DFT results

Q: What does PBEsol give for the (0 0 1) facet of orthorhombic ScCuGa2 (space group No. 63) (film thickness 9.5 Å)?
A: The surface formation energy is 1.73 J/m².

Q: What does PBEsol give for the (1 0 0) facet of orthorhombic TaMoO4 (space group No. 65) (film thickness 6.9 Å)?
A: The electron work function is 4.51 eV.

Task: estimate the r²SCAN+rVV10 result for rhombohedral Mg2Cd3S4Te (space group No. 160).
Answer: conduction-band effective mass 0.19 m₀

Task: estimate the HSE06 result for trigonal Sn2TiTe6 (space group No. 162).
Answer: electronic density of states near the Fermi level (within about 0.4 eV) 0.613 states/eV per atom